CuAsBrCl<sub>6</sub> (No. 1) by r²SCAN+rVV10 => exfoliation energy normalised by in-plane area 11.6 meV/Å², E<sub>exf</sub> per atom 55 meV atom⁻¹, work function difference ΔΦ between the two faces of the monolayer 0.59 eV, layer thickness between outermost atomic planes 3.15 angstrom
ZrCuSiAs(001) (No. 129), terminated by 2 Cu, with As beneath and, on the other side, As-terminated, with Zr beneath by r2SCAN => mean E<sub>surf</sub> 1.51 J m-2, azimuthally averaged mean surface stress (tensile > 0) 1.5 N/m
Sr<sub>5</sub>Ge<sub>2</sub>N<sub>6</sub> (No. 15), vanadium atom occupying a Ge lattice site, chemical potentials set by the host's decomposition products by r²SCAN with HSE06 band edges (remark: further charges may be stable) => formation energy at the VBM for charge state +1 -1.28 eV, formation energy at the VBM for charge state 0 0.94 eV, formation energy at the VBM for charge state -1 3.58 eV
LaRh<sub>6</sub>Ge<sub>4</sub>(20-21) (No. 187), Ge-terminated, with 2 Ge beneath by r2SCAN => work function Φ 4.44 eV